First-principles data

According to EAM (force field), Co₄FeZr [F4̄3m] (-2.4% biaxial strain in the (001) plane) has a volume of 12.3 Å³/atom. At the DFT (PBEsol) level, GeMnRhRu [F4̄3m] (-2% biaxial strain in the (001) plane) shows an orbital moment of the most magnetic element of 0.032 μB, an energy relative to the unstrained cell of 10.08 meV/atom and a mean in-plane stress, positive in tension of -6.086 GPa. At the DFT (PBEsol) level, As₇GaIn₆ [R3] shows a formation energy of -0.21 eV/atom. At the DFT (PBEsol) level, HfS₄Se₂Zr₂ [P3̄m1] (remark: doubtful: it includes the strain energy of another functional's geometry) shows a formation energy of -1.52 eV/atom. According to DFT (PBEsol), In₂Os [Fddd] has a bulk modulus of 151 GPa. According to MACE-MPA-0 (machine-learned potential), Cd3Zn2SSe4 [R3m] has an elastic constant C44 of 13.60 GPa, a Poisson's ratio (Hill average) of 0.345, a longitudinal speed of sound in a polycrystal of 3.701 km/s, a transverse speed of sound in a polycrystal of 1.802 km/s and an elastic Debye temperature of 201.5 K. At the hybrid DFT (HSE06) level, Rb2CsRhF6 [Fm-3m] shows a density of 4.092 g/cm³, a mean distance to the nearest neighbour of 2.331 Å, a lattice constant a of 9.455 Å and a mean distance from the Cs site to its 6 nearest neighbours of 2.752 Å. According to DFT (r2SCAN), B₆Mn₂Sc [Immm] (no spin) has a lattice constant a of 3.000 Å, a lattice constant b of 6.160 Å, a lattice constant c of 8.240 Å, a density of 4.791 g/cm³ and a mean distance to the nearest neighbour of 1.875 Å. According to hybrid DFT (HSE06), Ba2RuPbS6 [P4/mmm] (at 3 GPa) has a density of states within about 0.2 eV of the Fermi level of 0.154 states/eV per atom and a largest spin moment on one atom of 2.130 μB. According to DFT (r2SCAN), AcFeH₆Li [P3m1] (-1% uniaxial strain along [0001]) has a calculated smallest direct gap of 1.102 eV. At the DFT (r2SCAN) level, CoMgMnPt [F4̄3m] shows a formation energy of -0.38 eV/atom. According to PET-OMat-S (machine-learned potential), Mn3Co5Pd2 [P3m1] has a formation energy of 0.11 eV/atom. At the DFT (PBEsol) level, Cs2H2SSe [P1] shows a lattice constant a of 4.894 Å, a lattice constant b of 5.379 Å, a lattice constant c of 7.254 Å, a density of 3.386 g/cm³ and a mean distance to the nearest neighbour of 2.011 Å. At the PBEsol+DMFT level, lacunar spinel GaS₈Ti₄ shows a largest lasting moment of a d shell in the paramagnet of 0.288 μB, a largest instantaneous moment of a d shell of 1.492 μB and a mass enhancement of the quasiparticles of 1.302. At the DFT (LDA) level, CoH₆LiNa₂ [Fm3̄m] shows a shear modulus (Hill average) of 39.82 GPa, a Young's modulus (Hill average) of 93.99 GPa, an elastic constant C11 of 94.56 GPa, an elastic constant C12 of 26.19 GPa and an elastic constant C44 of 44.09 GPa. At the rev-vdW-DF2 level, As₂SSe₂ [R3̄m] (+2.4% uniaxial strain along [11-20]) shows a calculated band gap of 0.17 eV. Experimentally, unstrained As2SSe2 (amorphous) has an optical gap of 1.94 eV. At the DFT (LDA) level, CrN (chromium(III) nitride) [P6₃mc] (remark: doubtful: it includes the strain energy of another functional's geometry) shows a formation energy of -0.94 eV/atom. In the lab, CrN (Fm-3m) shows a formation enthalpy of -121 kJ/mol (298 K). According to DFT (PBEsol), Cr₅Ta₄V [P4/mmm] (remark: without LO-TO splitting) has a highest zone-center phonon of 318 cm-1. At the B3PW91 level, C₁₂H₁₂N₂Te₂ [P1̄] shows a calculated band gap of 2.67 eV. According to hybrid DFT (HSE06), Pb₅SeTe₅Zn [P3m1] has an electron effective mass of 0.18 m_e. At the hybrid DFT (HSE06) level, AlN₄Sc₂Y [P4mm] (on the lattice of Sc2InAlN4) shows a calculated band gap of 0.90 eV. At the PET-OMat-S (machine-learned potential) level, As₂BiZn₄ [P1] shows a shear modulus (Hill average) of 14.23 GPa, a Young's modulus (Hill average) of 36.75 GPa, a Poisson's ratio (Hill average) of 0.291, a longitudinal speed of sound in a polycrystal of 2.678 km/s, a transverse speed of sound in a polycrystal of 1.453 km/s and an elastic Debye temperature of 172.7 K. At the r2SCAN+D3(BJ)+SOC level, CCl3F [Pnma] shows a calculated smallest direct gap of 5.277 eV. At the SevenNet-l3i5 (machine-learned potential) level, CaPRh [P4₂/mmc] shows a volume of 23.6 Å³/atom.